the gas-phase dissociation Rh(acac)(CO)⁺ → Rh(acac)⁺ + CO, acac: acetylacetonato by ωB97M-V//ωB97X-D3(BJ) (remark: not checked against measurements) → dissociation energy at 0 K 1.54 eV
MoO2I + I⁺ dissociation channel of isolated MoO2I2⁺ by ωB97M-V//ωB97X-D3(BJ) (remark: not checked against measurements; includes a large, rough spin-orbit shift) → dissociation energy at 0 K 3.10 eV
gas-phase dissociation IrCp(CO)(N2)⁻ (in loosely held pieces) → Ir(CO)(N2)⁻ + Cp by ωB97M-V//ωB97X-D3(BJ) (remark: not checked against measurements; far from the other functionals) → dissociation energy at 0 K 2.63 eV
gas-phase dissociation Si(nPr)(OMe)3⁺ → Si(nPr)(OMe)2 + OCH3⁺ (rearranged) by ωB97M-V//ωB97X-D3(BJ) (remark: not checked against measurements) → dissociation energy at 0 K 3.51 eV
gas-phase dissociation CHF=CH⁺ (rearranged) → C2H2 + F⁺, parent molecule: 2-fluorovinyl radical by ωB97M-V//ωB97X-D3(BJ) (remark: not checked against measurements) → dissociation energy at 0 K 10.88 eV
gas-phase dissociation RuCpEt⁺ → RuCp + C2H5⁺ by ωB97M-V//ωB97X-D3(BJ) (remark: not checked against measurements) → dissociation energy at 0 K 4.52 eV
gas-phase dissociation Mo(Me-amd)2⁻ (rearranged) → Mo(Me-amd) + Me-amd⁻, Me-amd: N,N'-dimethylacetamidinato by ωB97M-V//ωB97X-D3(BJ) (remark: not checked against measurements; the ion is at best metastable) → dissociation energy at 0 K 2.32 eV
F⁻ formation from gas-phase GeF(NH2)3⁻ by neutral loss of Ge(NH2)3 by ωB97M-V//ωB97X-D3(BJ) (remark: not checked against measurements; the ion is at best metastable) → dissociation energy at 0 K 1.82 eV
anion dissociation (GeBr3I⁻ → GeBr2I⁻ + Br, gas phase) by ωB97M-V//ωB97X-D3(BJ) (remark: not checked against measurements) → dissociation energy at 0 K 1.51 eV
anion dissociation (MgBr2⁻ → MgBr⁻ + Br, gas phase) by ωB97M-V//ωB97X-D3(BJ) (remark: not checked against measurements) → dissociation energy at 0 K 3.46 eV
the gas-phase dissociation TiOBr2⁻ → TiOBr⁻ + Br by ωB97M-V//ωB97X-D3(BJ) (remark: not checked against measurements) → dissociation energy at 0 K 4.92 eV
the gas-phase dissociation RhCp(C2Me2)⁻ → Rh(C2Me2) + Cp⁻, C2Me2: 2-butyne by ωB97M-V//ωB97X-D3(BJ) (remark: not checked against measurements) → dissociation energy at 0 K 2.62 eV